1. HfN on 1.8 nm HfO2 and 0.5 nm SiO2, cap plane with 1 Sr, oxygen plane with 2 N: DFT (PBEsol) work of separation 6.31 J/m²
2. Zr3Si5 on Si, 1/3 Ga in plane 1, doped to 2.5 × 10²⁰ cm⁻³: DFT (PBEsol) work of separation 2.69 J/m², penetration of E_F into the bands of the slab 0.0057 eV
3. Sc3Si5 on Si, doped to 3 × 10²⁰ cm⁻³: DFT (PBEsol) work of separation 2.73 J/m², penetration of E_F into the bands of the slab 0.020 eV
4. TiC on 1.8 nm HfO2 and 0.7 nm SiO2, oxygen plane with 3 N, contact plane with 4 Hf: DFT (PBEsol) work of separation 8.60 J/m²
5. CoSi2 in the type-B orientation on silicon with a substrate doping of 3 × 10²⁰ cm⁻³: our DFT code (PBE) work of separation 2.79 J/m², penetration of E_F into the bands of the slab 0.00 eV, log10 of the p-type specific contact resistance -8.98 Ω cm²
6. type-A NiSi2/Si interface with Ir first and a doping concentration of 3 × 10²⁰ cm⁻³: DFT (PBE) work of separation 2.40 J/m²
7. Ru (10-11) twin with Be and Si: VASP (PBEsol) work of separation 5.67 J/m², strengthening/embrittling energy (positive if embrittling) 0.474 eV per solute, excess volume per GB area ΔV/A 0.798 Å
8. MoC-gated stack (high-k: 1.8 nm HfO2, IL: 0.7 nm SiO2) incorporating 2 N (O plane) and 4 Al (contact plane): DFT (PBE) work of separation 5.10 J/m²
9. TiN electrode on a dielectric bilayer of 1.9 nm HfO2 and 0.7 nm SiO2 with 2 titanium, 3 nitrogen and 4 aluminum atoms in the capping, oxygen and contact planes respectively: DFT (PBEsol) work of separation 8.02 J/m²
10. Ag electrode on InP(110) with a spacer of MgS 3 planes thick: DFT (PBEsol) work of separation 1.15 J/m²
11. Ru Σ7(21-30) with B and Hf: DFT (PBE) work of separation 4.92 J/m², segregation energy E_seg -1.77 eV per solute, strengthening/embrittling energy (positive if embrittling) -0.025 eV per solute, segregation energy of the most weakly bound solute -1.51 eV
12. SrIrO3 on AO-ended BaZrO3 at −2% strain: DFT (PBEsol) work of separation 3.40 J/m²
13. WC on 2.3 nm HfO2 and 0.5 nm SiO2, cap plane with 1 Y, oxygen plane with 3 N: DFT (PBE) work of separation 7.02 J/m²
14. ZrN-gated stack of 1.8-nm-thick HfO2 on 0.7-nm-thick SiO2 with 3 atoms removed from the oxygen plane and 4 from the contact plane: DFT (PBE) work of separation 8.50 J/m²
15. La–ZnSe–Ge(110) junction with 3 atomic planes of ZnSe: DFT (PBEsol) work of separation 1.09 J/m²
16. NbN electrode on the HfO2/SiO2 bilayer (2.5 nm/0.4 nm) with 2 N at the O plane and 3 Sc at the cap plane: PBEsol rigid separation work of separation 4.57 J/m²